When the Al–C complex (Al_Si–C_i) in 4H-silicon carbide (4H polytype, charge -1, on the Si site with 4 C at 1.88 to 1.89 Å and the C site with 4 Si at 1.88 to 1.90 Å, atom: Si with 5 C at 1.85 to 1.93 Å, 1.9 Å from the defect) is calculated with HSE06 ΔSCF on r²SCAN geometries (remark: such values missed their lab check; the frozen core may make Si's shifts 10 to 20% too large), the Si 2p core-level shift relative to the same site in the perfect crystal is -0.60 eV and the Si 2p core-level binding energy shift relative to the average over Si sites in the perfect crystal is -0.58 eV.
When the Sc–Si complex (Sc_Zr–Si_Zr) in m-zirconia (charge -1, atom: Si with 4 O at 1.64 to 1.72 Å, part of the defect) is calculated with PBEsol ΔSCF on r²SCAN geometries (remark: such values missed their lab check; the frozen core may make Si's shifts 10 to 20% too large), the Si 2p core-level shift with respect to Si_Zr in the 0 charge state is -0.31 eV.
We ran HSE06 ΔSCF on a Si atom (bonded to 1 O at 1.61 Å and 3 Si at 2.33 Å; bonded to the added O; 6.4 Å into the Si from the interface) at interstitial O (charge 0; 7.9 Å into the Si from the interface) in a stack of SiO2/Si(110) stack (remark: atoms' shifts narrowly missed their lab check; one small model of the interface; the frozen core made Si's shifts 12% too large in test molecules) and found that its ΔBE(Si 2p) vs. the interior mean of defect-free Si is 0.59 eV.
When a Si atom (bonded to 1 H at 1.48 Å, 2 O at 1.64 to 1.65 Å and 1 Si at 2.31 Å; bonded to the added H; 0.2 Å into the Si0.75Ge0.25 from the interface) at interstitial H (charge 0; spin moment 1 μB; 0.6 Å into the amorphous SiO2 from the interface) in a stack of SiO2 on (001)-oriented Si0.75Ge0.25 strained to match the silicon lattice is calculated with PBEsol ΔSCF on HSE06 geometries (remark: atoms' shifts narrowly missed their lab check; one small model of the interface; the alloy is an ordered stand-in; the mean of any spin-split line; includes a wider rearrangement of the stack; the frozen core made Si's shifts 12% too large in test molecules), the Si 2p core-level shift (CLS) from the mean binding energy inside the Si0.75Ge0.25 in the absence of the defect is 1.72 eV.
When a Si atom (bonded to 4 C at 1.85 to 1.96 Å; 3.0 Å from the defect's centre; 5.3 Å into the 4H-SiC from the other interface) at interstitial H (charge +1; 7.3 Å into the 4H-SiC from the interface) in a stack of nitrided SiO2 film on a 4H-SiC(11-20) substrate is calculated with r²SCAN ΔSCF on HSE06 geometries (remark: atoms' shifts narrowly missed their lab check; one small model of the interface; the frozen core made Si's shifts 12% too large in test molecules), the Si 2p CLS vs. the same atom with the defect absent is 1.04 eV.